The (100) surface of CuGa2AsTe2 (space group I-4m2) (10.4 Å film) was studied in HSE12s, where its ionization energy equals 4.5 eV.

Within DFT-LDA, the (010) surface of GaAl2B2N5 (space group Imm2) (21.4 Å thick) (remark: doubtful: it includes the strain energy of another functional's geometry) is found to have a surface energy of 3.1 J/m².

Within PET-MAD-S 1.6+D3(BJ) (machine-learned potential), a neutral Ga vacancy (site 2 of 3) in InGa3Sb4 (space group Pm) (32-atom cell, from the pure elements) is found to have a formation energy of 2.3 eV.

Within r2SCAN+SOC, the (001) surface of Zn2ZrGe2 (space group Cmcm) (5.7 Å thick) is found to have a work function of 4.5 eV.

Within r2SCAN+SOC, a neutral Br-on-Mo antisite defect in Mo3S3Br (space group R-3) (28-atom cell, μi = μi(pure element)) (remark: doubtful: it includes the strain energy of another functional's geometry) is found to have a formation energy of 4.5 eV.

Mg4IrPtAl2 (space group P-6m2) was studied in OFR2, where its density of states within about 0.4 eV of the Fermi level equals 0.455 states/eV per atom.

ScMg2Cu2 (space group P-1) was studied in HSE12s, where its calculated band gap equals 0.0 eV.

The (001) surface of MoSi2O6 (space group C2/c) (9.7 Å thick) was studied in r2SCAN meta-GGA, where its surface energy equals 1.8 J/m².

An Al atom occupying an In lattice site (site 5 of 5) in In5Ga3TeSe7 (space group P3m1) (1-in-15 replacement) was studied in HSE06+D3(BJ), where its calculated widest gap near the Fermi level equals 0.640 eV and its calculated gap between filled and empty levels equals 0.640 eV.

The (100) surface of Sc4SiSe3 (space group I4/mmm) (13.5 Å thick) was studied in BEEF-vdW, where its density of states within about 0.2 eV of the Fermi level equals 0.495 states/eV per atom.

Within r2SCAN+SOC, the (100) surface of NbMo (space group P4/nmm) (9.0 Å film) is found to have a surface energy of 2.7 J/m².

Within r2SCAN-L, a Pt atom occupying a Ni lattice site in epsilon-nickel nitride (1-in-18 replacement) is found to have a density of states within about 0.4 eV of the Fermi level of 0.706 states/eV per atom.

The (100) surface of SrYGa4 (space group I-4m2) (8.4 Å thick) was studied in DFT (PBEsol), where its density of states within about 0.2 eV of the Fermi level equals 0.585 states/eV per atom.

Mn2IrCo2PdGa2 (space group P-4m2) was studied in PBEsol+DMFT, where its largest lasting moment of a d shell in the paramagnet equals 3.676 μB and its largest instantaneous moment of a d shell equals 3.817 μB.

A (0001) film of Ca (about 13 Å thick, with La for the outermost Ca) was studied in EV93, where its work function equals 2.6 eV.

A neutral vacant Rh site in HfRhNi2 (space group P4/mmm) (32-atom cell, μi = μi(pure element)) was studied in r2SCAN+rVV10, where its formation energy equals 2.5 eV.

Within DFT-LDA, a neutral Pt-on-P antisite defect in K4PtP2 (space group R-3m) (28-atom cell, μi = μi(pure element)) (remark: doubtful: it includes the strain energy of another functional's geometry) is found to have a formation energy of 2.4 eV.

Rh2Ni3 (space group R-3m) was studied in DFT (PBEsol), where its lattice constant a equals 2.587 Å, its lattice constant c equals 30.84 Å, its density equals 10.64 g/cm³, its mean distance to the nearest neighbour equals 2.518 Å and its shortest distance between two atoms equals 2.449 Å.

YRhBi2 (space group P4/nmm) was studied in DFT (PBEsol), where its elastic constant C33 equals 120.0 GPa, its elastic constant C44 equals 27.51 GPa, its Poisson's ratio (Hill average) equals 0.333, its longitudinal speed of sound in a polycrystal equals 3.283 km/s, its transverse speed of sound in a polycrystal equals 1.643 km/s and its elastic Debye temperature equals 190.7 K.

Within r2SCAN meta-GGA, a neutral vacant Zr site (3-fold site) in Zr4InN3 (space group P6_3/mmc) (48-atom cell, μi = μi(pure element)) is found to have a formation energy of 3.1 eV.

Within AM05, the (110) surface of TiAuAl (space group I4mm) (4.1 Å film) is found to have a density of states within about 0.2 eV of the Fermi level of 1.483 states/eV per atom.

Within DFT (PBEsol), Heusler ScNi2In is found to have a density of states within about 0.4 eV of the Fermi level of 0.661 states/eV per atom.

The (110) surface of HfIrCuAl (space group F-43m) (11.0 Å thick) was studied in DFT (PBEsol), where its density of states within about 0.2 eV of the Fermi level equals 0.518 states/eV per atom.

Pt3SeS5 (space group Cm) was studied in HSE06+D3, where its mean spacing of the layers equals 5.189 Å.